1. K(110) on BeO(11−20) (wurtzite structure): r2SCAN+rVV10 spacing 2.93 Å
2. Ir(001) on Y2Si2O7(110) (thortveitite structure): r2SCAN+rVV10 spacing 2.06 Å
3. Pt(001) on top of LiYF4(101): r2SCAN+rVV10 spacing 2.08 Å
4. Ag(001) on Ga2O3(010) (β-gallia structure): r2SCAN+rVV10 spacing 2.07 Å
5. Cu(111) on top of SrF2(110): r2SCAN+rVV10 spacing 2.50 Å
6. Pt3Sn(111) on top of anatase-structured TiO2(101): r2SCAN+rVV10 spacing 2.04 Å
7. CuPd(110) on top of CuAlO2(01−12): r2SCAN+rVV10 spacing 2.05 Å
8. Ir(111) on top of Nb2O5(111): r2SCAN+rVV10 spacing 1.93 Å
9. Ti(0001) on PbF2(110) (fluorite structure): r2SCAN+rVV10 (remark: the interface didn't stay intact) spacing 1.13 Å
10. Ru(0001) on BaSO4(100) (baryte structure): r2SCAN+rVV10 spacing 2.18 Å
11. In(101) on top of β-gallia-structured Ga2O3(100): r2SCAN+rVV10 spacing 2.94 Å
12. Cr(110) on top of BaO-ended BaSnO3(001): r2SCAN+rVV10 (remark: the interface didn't stay intact) spacing 2.26 Å
13. Ni(111) on top of anatase-structured TiO2(001): r2SCAN+rVV10 spacing 1.71 Å
14. Au(001) on top of CaF2(111): r2SCAN+rVV10 spacing 2.65 Å
15. Cu(111) on CaWO4(001) (scheelite structure): r2SCAN+rVV10 spacing 2.26 Å
16. CuPd(110) on top of BeAl2O4(101): r2SCAN+rVV10 spacing 1.44 Å